Computed values

formula; space group; system; theory; remark; result
indium nitride; P63mc, No. 186; I3 (T2) fault on the (0001) plane; LDA on r2SCAN geometries; -; −eΔφ across the fault, going toward the cation face (φ = electrostatic potential) -0.167 eV
product-side complex in the gas-phase protolytic ligand exchange GaF3 + HI → GaF2I + HF; -; multiplicity = 1; r2SCAN-D4//ωB97X-D3(BJ); not checked against measurements; ΔH(298 K) relative to separated reactants -100.3 kJ/mol
the gas-phase ion-pair formation e⁻ + GeMe3(iPr) → GeMe3⁻ + iPr⁺ + e⁻; -; -; PBE0-D3(BJ)//ωB97X-D3(BJ); not checked against measurements; thermodynamic energy threshold E_thr at 0 K 9.27 eV
α-cristobalite SiO2(101) with 4.9 single silanols per nm²; -; "reaction O-SiMe3* + SiH(NMe2)3 → O-SiH(NMe2)2* + SiMe3(NMe2) (inhibitor's displacement; following O-H* + SiMe3(NMe2) → O-SiMe3* + HNMe2; the grafted Si is bonded to one O of the surface), 1.63 nm² cell"; RPBE//r2SCAN+rVV10; "not checked against measurements; a higher saddle may lie on the way"; "surface reaction barrier from the adsorbed reactant, E_act 3.42 eV; saddle-point energy relative to the separated reactants 3.88 eV; barrier for the back reaction of the adsorbed products 3.39 eV; overall energy barrier including desorption (largest rise from any state to a later one) 3.88 eV"
ferroelectric lithium niobate; -; P on the Li site (PLi); DFT-HSE06; -; "shortest P–O bond length, q = 0 1.67 angstrom; distance of the P atom from the lattice site, charge 0 1.01 angstrom"
W at a (10-12)[1-210] STGB in hcp Ru; -; dopant on Ru site, 1.46 dopant atoms/nm²; r2SCAN + Landauer transport; "this method missed its lab check on pure metals' clean boundaries; may not be converged"; "solute-induced increase in specific grain boundary resistance 0.003 fΩ m²; resistance–area product (RA) 0.547 fΩ m²; mean electron reflectivity 48.8 %; area-normalized Landauer conductance 0.8924 ×10¹⁵ S/m²"
bare Cu(111); -; "reaction Ru(EtCp)2 → C14H17Ru* + H* (by C-H scission; Ru(EtCp)2 = bis(ethylcyclopentadienyl)ruthenium) at a full inhibitor layer of methanesulfonic acid (bound by MeSO3H → CH3SO3* + ½ H2; 5.4 per nm²), less one molecule per cell,, 1.48 nm² cell"; r2SCAN+rVV10; "not checked against measurements; the inhibitors move aside, over an unknown barrier; the reference layer relaxed to a lower form"; "ETS − E(separated reactants) 0.96 eV; ETS − EIS, with the adsorbed state as initial state (IS) 1.80 eV; increase in TS energy caused by the inhibitor, relative to the uninhibited surface, each at its best site 1.00 eV; ΔE, separated reactants → adsorbed products 0.28 eV"
Hf0.5Zr0.5O2:Ge (Pca2₁, Ge on 6.25% of cation sites); -; (111) film, 0% biaxial strain, Hf15Zr15Ge2O64 SQS cell, homogeneous polarization switching via the tetragonal phase; r2SCAN+rVV10; not checked against measurements; "ferroelectric switching energy barrier 31.7 meV per formula unit; energy offset of the reversed-polarization state from the starting state, without dopant migration 9.8 meV per formula unit; spontaneous polarization Ps (half the switched charge along c) 44.8 μC/cm2; spontaneous polarization along the film normal 26.2 μC/cm2"
CO2 on clean β-Ga2O3(010); -; molecular adsorption, coverage 0.73 nm⁻²; ωB97M-V//r2SCAN+rVV10; the surface is metastable, as it has a lower form; adsorbate binding energy Eb (more negative = stronger binding) -1.71 eV
otherwise H-covered Si(001)-2×1; -; "reaction SiH3CH3(g) → SiH2CH3* + H* (dissociative adsorption; SiH2CH3 goes to the Ge atom and H to the Si atom) at the two atoms of one dimer (bare Si and bare Ge), 2.36 nm² cell"; ωB97M-V//r2SCAN+rVV10 with a CCSD(T) cluster correction; not checked against measurements; "adsorption energy before reaction, E(adsorbed) − E(separated) -0.52 eV; ΔE_rxn from the separated reactants to the product -2.28 eV"
a-In-Zn-O (cation ratio In:Zn = 1:3); -; "O atom (bonded to 1 In and 3 Zn; 3.27 Å from the defect) at an O vacancy (charge +2; the missing O was bonded to 3 In and 1 Zn; nearest metals Zn at 1.7 Å, In at 2.6 Å, In at 2.7 Å, In at 2.8 Å and Zn at 3.2 Å)"; DFT-r2SCAN; "such values missed their lab check; a learned potential made the glass; includes a lasting rearrangement of the glass"; "¹⁷O C_Q -2.49 MHz; quadrupolar asymmetry parameter ηQ 0.44"
OSG (SiCOH) with two methyl groups per three Si atoms (modeled as Si27C18O45H54); -; reaction Si-CH3 + NH3 → Si-NH2 + CH4 of one molecule with one Si-CH3 bond, at one 1.83 Å bond picked for a low product, with the attacked Si bonded to 3 O and 1 C, and the leaving C to 3 H and 1 Si at angles of 110°, 111° and 113° to the bond, before the molecule comes; r2SCAN+rVV10; the glass is a bond-switching model; "Bader charge on the attacked Si atom 3.15 e; AIM charge on the departing carbon atom -0.80 e"
Mo; Im-3m; jump of one solute Al atom into a neighboring Mo vacancy, 2.73 Å jump with fractional vector 0.5, 0.5, 0.5; DFT-r2SCAN; not checked against measurements; migration barrier 0.77 eV
gaseous Re(O)Me⁻; -; quartet, anion of: methyloxorhenium; ωB97X-D3(BJ); a ground state's spin is unsure; "distance between the rhenium and oxygen atoms 1.737 angstrom; distance between the rhenium and carbon atoms 2.101 angstrom; angle between the Re–C and Re–O bonds 127 deg"
gas-phase reaction Ru(EtCp)(dmpd) + C6H5OH → Ru(OC6H5)(dmpd) + EtCpH; -; "second reactant: a molecular model of a phenolic hydroxyl; surface modeled: an oxidised carbon mask, or a resist; EtCpH: 1-ethylcyclopentadiene, dmpd: 2,4-dimethylpentadienyl"; r2SCAN-D4//ωB97X-D3(BJ); "not checked against measurements; the saddle lies below the separated products"; Δ‡H at 298 K (singlet PES, referenced to separated reactants) 118.2 kJ/mol
polar o-phase HfO2 (Pca2_1) doped with Ca on 3.12% of cation sites, with 1.56% of the O sites vacant for charge compensation and a further 1.56% vacant uncompensated; -; zero stress, single Hf31CaO62 SQS cell, homogeneous polarization switching with polar and spacer layers interchanged; r2SCAN+rVV10; -; "average relative displacement of anions and cations on polarization reversal 0.549 angstrom; mean effective charge of an anion over its switching displacement -1.99 e"
amorphous Al2O3 with 7.2 OH per nm²; -; "reaction [C5H7O2]* + AlMe2(OiPr) → Me* + [C5H7O2]AlMe(OiPr)* (AlMe2(OiPr) = isopropoxodimethylaluminium) at a full inhibitor layer of acetylacetone (enol) (bound by Hacac + OH* → C5H7O2* + H2O; 3.6 per nm²), less one molecule per cell,, 1.11 nm² cell"; optB88-vdW//r2SCAN+rVV10; "not checked against measurements; a higher saddle may lie on the way; one patch of a glass that a learned potential made; the slab has a lower form"; "ETS − E(separated reactants) -0.17 eV; ETS − EIS, with the adsorbed state as initial state (IS) 1.27 eV"
zincite (zinc oxide); -; Hf on the Zn site (HfZn), defect charge of +2; DFT-r2SCAN; such values missed their lab check, which had only other elements; "Zn 2p ΔBE (initial state, defective minus perfect crystal, 9-atom average at 3.3 Å from the defect center) 1.04 eV; initial-state Zn 2p core-level shift ΔEB with respect to the perfect crystal for the atom at 3.4 Å from the defect centre 1.04 eV"
InAl7N8; Cm, No. 8; interstitial As (As_i), ordered alloy, at μ_As = -0.78 eV with the elemental reference set to zero; r2SCAN with HSE06 band edges; "a lower state may be missing; the guest may have taken a host atom's site; an unsure finite-size correction; not checked against measurements"; ΔEf(q = +5) with the Fermi energy at the VBM 0.23 eV
the gas-phase reaction AsH2(NHtBu) → AsH + tBuNH2; -; -; CCSD(T)//PBE0-D3(BJ); not checked against measurements; ΔH_rxn at 298 K 115.6 kJ/mol
non-crystalline SiBCN with 8 atom % H (represented by Si28B24N54C8H10); -; one Ne atom, at the bottleneck of one simulation cell, in a ring of 3 Si, 4 B, 1 C and 6 N atoms, centered 1.41 Å from the nearest atom of the unperturbed glass, shortest contact Ne–H 1.88 Å; r2SCAN+rVV10; "not checked against measurements; the glass is a bond-switching model"; "permeation barrier (highest point on the lowest-barrier path through the glass, relative to the free gas) 0.77 eV; activation energy for diffusion, from the most stable site to the top of the easiest path through the glass 0.93 eV; ΔE_ZPE for the barrier to permeation 0.03 eV"
InGaZnO4 (amorphous, low density, 4.75 g/cm³); -; "Ga atom (with a share of the trapped electrons; neighbours O at 1.89, 1.90 and 2.03 Å; nearest metal In at 2.71 Å; 2.91 Å from the defect) at an O vacancy holding one H (charge -1; as H on metal; the missing O was bonded to 2 Ga and 1 Zn; nearest metals Zn at 1.7 Å, Ga at 1.7 Å, Ga at 2.9 Å, Ga at 3.5 Å and In at 3.8 Å)"; DFT-r2SCAN; "a learned potential made the glass; metals trap two of the electrons, and in HSE06 such forms are almost never as stable as charge +1"; increase in s-electron count within the atomic sphere relative to the same atom without the defect 0.12
clean NiSi(010) surface (indexed in Pnma with b as the shortest axis); -; Si atom (bonded to 2 H and N, and to Ni of the surface) of intact adsorbed trisilylamine, adsorbed at a surface density of 0.89 × 10¹⁴ per cm²; r2SCAN ΔSCF on r2SCAN+rVV10 geometries; "its lab check passed, but had no case like this; the thin slab distorts; the surface is metastable, as it has a lower form; partly dissociated, with a bond stretched by over 18%; at best metastable, as a reacted form is lower"; "Si 2p3/2 BE (vs. EF, one-point calibration to experiment) 100.62 eV; EB(Si 2p3/2) − EB(substrate Si 2p3/2) 1.06 eV; Si 2p3/2 initial-state shift vs. the substrate line 0.38 eV; final-state relaxation term in BE(Si 2p3/2) − BE(substrate Si 2p3/2) 0.68 eV"
clean Ge(001)-2×1; -; band of the Ge-H stretch of GeH bonded to three Ge (one mode per cell) at the reacting site after the step Si2H6(g) → Si2H5* + H* (at neighbouring atoms of two dimers in one row (bare Ge and bare Ge)), 2.6 nm² cell; rev-vdW-DF2; "not checked against measurements; the product may have lower forms"; per-cell infrared absorption intensity for light polarized normal to the surface 20 km/mol
N_O defect in a-In-Ga-Zn-O with a cation ratio of In:Ga:Zn = 1:3:2; -; site: O, original neighbors: Ga 1.86 Å, Ga 1.87 Å, Ga 2.19 Å, In 2.30 Å, Fermi level: CBM, reference states: ½N2 and ½O2; HISS; "a learned potential made the glass; not checked against measurements, and a related check on crystals missed; a single hole may be bound too weakly; one site in one model"; charged-state formation energy (q = 0) 5.08 eV
Pt(111)/wz-Al0.67Sc0.33N(0001)/Pt(111) heterostructure under short-circuit conditions; -; 8 cation planes thick, ordered alloy with zigzag chains of the rarer cation, fcc Pt strained to fit the film, abrupt single-domain model, with Si in place of all the outermost cations at its top interface, at the bottom electrode; PBEsol on r2SCAN+rVV10 geometries; "the same calculation in r2SCAN+rVV10 missed its lab check; an electrode reconstructed; includes any change in the interface's bonding"; Φn(P away from electrode) − Φn(P toward electrode) -0.37 eV
amorphous Si3N4 network; -; reaction Si-N + NH3 → Si-NH2 + H-N of one molecule with one Si-N bond, single typical site: bond length 1.74 Å, Si under attack with 4 N neighbors, departing N with 3 Si neighbors and angles to the bond of 118° and 124°; r2SCAN+rVV10; "a learned potential made the glass; other bonds change too"; zero-point energy correction to the pre-reaction complex energy (relative to the free gas and the empty glass) 0.17 eV
TlMo6S8; R-3, No. 148; at the r2SCAN equilibrium geometry; PBEsol + Boltzmann transport with a constant mean free path; the same calculation in r2SCAN missed its lab check; "ordinary Hall coefficient for B ∥ a and ωcτ ≪ 1 at 295 K (RH < 0 for electrons) -3.45 ×10⁻¹⁰ m³/C; ordinary Hall coefficient R0 in the low-field limit (T = 295 K, H ∥ c, negative for electrons) -3.85 ×10⁻¹⁰ m³/C; low-field ordinary Hall constant at 295 K, averaged over field directions (positive if hole-like) -3.58 ×10⁻¹⁰ m³/C"
amorphous Al2SiO5 network; -; reaction Si-O + H2O → Si-OH + H-O of one molecule with one Si-O bond, one typical bond, r(Si–O) = 1.66 Å, CN(attacked Si) = 4 O, CN(leaving O) = 1 Si + 2 Al, θ at O = 106°, 116° relative to the bond; PBE0-D3(BJ) on r2SCAN+rVV10 geometries; "a learned potential made the glass; the attacked bond doesn't fully break"; calculated Eg (supercell, Γ, product state) 6.53 eV
amorphous TiO2 with 4.1 OH per nm²; -; "reaction C4H9S* + H* → BuSH at a full inhibitor layer of butanethiol (bound by BuSH + OH* → C4H9S* + H2O; 2.7 per nm²), 1.46 nm² cell"; transition-state theory on ωB97M-V//r2SCAN+rVV10; "r2SCAN+rVV10 missed its lab check on layers' densities and losses; a higher saddle may lie on the way; one patch of a glass that a learned potential made; the loss may only thin the layer; the reference surface relaxed to a lower form"; "log10 of the net rate per site in s⁻¹ at 150 °C, ignoring competing reactions 1.3; log10 of the net rate per site in s⁻¹ at 250 °C, ignoring competing reactions 3.5; log10 of the net rate per site in s⁻¹ at 350 °C, ignoring competing reactions 5.0; log10 of the net rate per site in s⁻¹ at 450 °C, ignoring competing reactions 6.1"
the gas-phase dissociative ionization e⁻ + SbI2 → SbI⁺ + I + 2 e⁻; -; -; ωB97M-V//ωB97X-D3(BJ); not checked against measurements; thermodynamic energy threshold E_thr at 0 K 9.96 eV
Cr(111)/wz-Al0.75Sc0.25N(0001)/Cr(111) heterostructure under short-circuit conditions; -; thickness 8 cation layers, zigzag-chain ordering of the minority cation, bcc-Cr strained to the film's in-plane lattice, single domain, abrupt interfaces; HSE06 band edges on the r2SCAN+rVV10 line-up; "this method missed its lab check; the electrode is strained by up to 7.1%; an electrode reconstructed; sensitive to spin"; "EC − EF at the interface that the polarisation points away from 1.99 eV; electron barrier height for polarization directed toward the interface 2.06 eV; EF − EV at the interface that the polarisation points away from 2.96 eV; p-type SBH (polarization into the interface) 2.89 eV"